{"formula": "Zn atom dissolved interstitially in amorphous Ta₂N", "case": "atom relaxed after insertion at the largest voids, unweighted mean over sites", "xc": "r²SCAN", "remark": "not checked against measurements; a learned potential made the glass; the glass settled further at some sites", "E_sol (ref. bulk Zn) [eV]": 0.20}
{"formula": "Ni atom dissolved interstitially in amorphous Zr₂Al₂O₇", "case": "charge state q = +2, electron chemical potential at midgap, average over the cells' most stable sites", "xc": "DD-PBE0 on r2SCAN geometries", "remark": "not checked against measurements; a learned potential made the glass", "dissolution energy with respect to a free Ni atom [eV]": -3.71}